First-principles data

| compound | space group | case | method | product of resistivity and electron mean free path along the c direction [10⁻¹⁶ Ω m²] |
|---|---|---|---|---|
| VZrTaN3 | P-6 | in the TaNbVN3 lattice | DFT-PBEsol | 12.51 |